- clean Cu(111) surface, surface Cu atom (bonded to 9 Cu, and to 2 F of the adsorbate; 0.1 Å above the adsorbate-free surface's top heavy atom) beside reacted BrF3 (split into Br (on Cu) and 3 × F (on Cu)), at a coverage of 1.14/nm²: PBEsol ΔSCF on r2SCAN+rVV10 geometries (remark: its lab check passed, but had no case like this; other products may be lower) Cu 2p3/2 core-level binding energy relative to EF (calibrated against one experimental peak) 932.19 eV, Cu 2p3/2 relative binding energy (substrate line set to zero) -0.62 eV